First-principles data

| formula | symmetry | theory | lowest ω_opt(Γ) (< 0 if imaginary) [cm-1] |
|---|---|---|---|
| LaTeSe2O | P4/nmm | DFT-PBEsol | 38.11 |
| L12 CrNi₃ | Pm3̄m | DFT-r2SCAN | 221.1 |